ordered Hf0.8Ti0.2C, (100) film, about 7 Å thick ({310} on the underlying cubic axes), with B for the outermost C | DFT (PBEsol) | density of states within about 0.2 eV of the Fermi energy 0.243 states/eV per atom
ordered In0.2Ga0.8As0.2Sb0.8 [Cm] | HSE06 hybrid DFT | computed maximum bandgap in the neighbourhood of the Fermi energy 0.466 eV | computed highest occupied to lowest unoccupied eigenvalue gap 0.466 eV